First-principles data

We ran r2SCAN+U on Y3Al3Cr2O12 (Ia-3d) and found that its average volume per atom is 11.2 Å3/atom. When rhombohedral SrAlF6 (R-3m) is calculated with r²SCAN, the avg. Bader charge (Sr) is 1.78 e, the avg. Bader charge (Al) is 2.64 e and the avg. Bader charge (F) is -0.74 e. We ran r²SCAN on K3TeO4F (P-43m) and found that its bandgap (r2SCAN, SOC not included) is 3.69 eV. We ran r²SCAN on CaRu2GeC (Cmcm) and found that its Ru quadrupolar coupling constant C_Q (absolute value) is 94.1 MHz, its Ru NQR frequency ν_NQR (highest line) is 25.7 MHz, its electric field gradient (EFG) V_zz at germanium nuclei is 4.04 ×10²¹ V/m², its EFG asymmetry parameter η at the Ge site is 0.86, its Ge quadrupolar coupling constant C_Q (absolute value) is 19.2 MHz and its Ge NQR frequency ν_NQR (highest line) is 2.99 MHz. We ran r2SCAN+rVV10 on NaCu2ThCl8 (P-1) and found that its magnitude of the spin contribution to the copper magnetic moment in the presence of SOC is 0.35 μ_B. When trigonal CsAgSnCl6 (P312) is calculated with r2SCAN+rVV10, the average electron effective mass is 1.70 m0. When orthorhombic PtAuGa2 (Pmc2_1) is calculated with r²SCAN, the bulk elastic modulus is 126 GPa. When hexagonal TiCo6Sn6 (P6/mmm) is calculated with r²SCAN (remark: metallic, and in good metals electrons carry most of the heat), the bulk modulus divided by modulus of rigidity is 1.95, the longitudinal sound velocity is 4.97 km s⁻¹, the S-wave velocity V_S is 2.74 km s⁻¹, the mean sound velocity v_m is 3.05 km s⁻¹, the Debye temperature is 361 K and the lower limit of lattice thermal conductivity is 0.92 W/m·K. We ran r2SCAN+rVV10 on triclinic C26H20Mn2N4O12P2 (P-1) and found that its average spin moment m_s per Mn site including the moments it induces is 5 μ_B. When orthorhombic ScGaSn (Cmcm) is calculated with r²SCAN, the product of resistivity and electron mean free path along the least favourable axis is 17.6 ×10⁻¹⁶ Ω m². We ran r2SCAN+rVV10 shifted to the HSE06 gap on Ba3Sr3As4P2 (P-62m) and found that its theoretical absorption edge offset above E_g is 0.75 eV, its direct absorption edge (α = 10 μm⁻¹) is 2.08 eV, its α_direct at λ = 589 nm is 11 per μm and its ideal solar conversion efficiency of a 0.5 micron thick PV cell without phonon-assisted absorption is 15.0 %. We ran r2SCAN+rVV10 on SrCaS2 (P4/mmm) and found that its nearest-neighbour Ca–S distance is 2.93 Å and its nearest-neighbour Sr–S distance is 2.93 Å. When YMoO3 (Pnma) is calculated with r²SCAN, the average spin moment m_s per Mo site including the moments it induces is 2.7 μ_B. We ran r²SCAN on CaLaMg2Sn2 (P-3m1) and found that its DOS at the Fermi level (SOC included) is 0.35 per eV per atom. We ran r²SCAN on tetragonal Ca2TiPt7P3 (I-4m2) and found that its shear modulus is 55.3 GPa, its E is 149 GPa, its Poisson ratio (ν) is 0.35, its calculated density is 12 g/cm³, its B is 165 GPa and its universal anisotropy factor A_U is 0.10. We ran r²SCAN on tetragonal LaAu2AlSi (P4/nmm) and found that its product of resistivity and electron mean free path along the least favourable axis is 19.4 ×10⁻¹⁶ Ω m². When orthorhombic CoUSe3 (Pnma) is calculated with r²SCAN, the plasma frequency ω_p is 0.89 eV, the root-mean-square Fermi velocity is 1.49 ×10⁵ m/s, the resistivity–mean free path product (ρλ) is 99.8 ×10⁻¹⁶ Ω m², the lowest free-carrier plasma energy is 0.74 eV, the largest principal value of ω_p is 0.97 eV and the ρλ along the most favorable axis is 83.1 ×10⁻¹⁶ Ω m². We ran r2SCAN+U on monoclinic Pu2I5 (C2/c) and found that its magnitude of the spin contribution to the plutonium magnetic moment in the presence of SOC is 5.17 μ_B and its total spin moment (SOC included) is 10.73 μB per formula unit. We ran r2SCAN+rVV10 on trigonal KLiSbBr6 (P312) and found that its density-of-states mass of conduction electrons is 1.7 m0, its effective density of states at the conduction band edge at 300 K is 5.5e+19 cm⁻³, its energy offset of the next same-spin conduction band is 3.27 eV, its hole effective mass m_h* is 17 m0, its DOS effective mass m*_DOS (holes) is 17 m0 and its effective density of states for holes at T = 300 K is 1.7e+21 cm⁻³. When orthorhombic ScRhAl2 (Pnma) is calculated with r²SCAN, the Sc-3d N(E_F) per eV per Sc atom is 0.54, the Rh-4d N(E_F) per eV per Rh atom is 0.24 and the Al-3p N(E_F) per eV per Al atom is 0.20. We ran r2SCAN+rVV10 on Cs2InSbI6 (R-3) and found that its plasmonic figure of merit −ε′/ε″ at 633 nm is 0.14, its solar absorptance of an opaque sample is 66 %, its light transmittance τ_v of a 10 nm layer is 66 %, its spectral width of the hyperbolic regime is 0.00 eV and its mean ε2 over 800–2500 nm (interband only, no Drude term) is 8.3. We ran r²SCAN on 119Sn Mössbauer spectroscopy of tetragonal Ba2MnPt3Sn4 (P-4m2) and found that its average isomer shift relative to CaSnO3 or SnO2 is 1.82 mm/s. We ran r²SCAN on tetragonal Hf2N (I4_1/amd) and found that its stiffness coefficient c11 is 336 GPa, its stiffness coefficient c12 is 161 GPa, its stiffness coefficient c13 is 110 GPa, its stiffness coefficient c33 is 297 GPa, its stiffness coefficient c44 is 113 GPa and its stiffness coefficient c66 is 77.3 GPa. When monoclinic C10H10CoN4O4 (P2_1/c) is calculated with r2SCAN+rVV10, the nearest-neighbour C–H distance is 1.08 Å, the nearest-neighbour C–O distance is 1.26 Å, the nearest-neighbour C–N distance is 1.32 Å and the nearest-neighbour Co–O distance is 2.09 Å.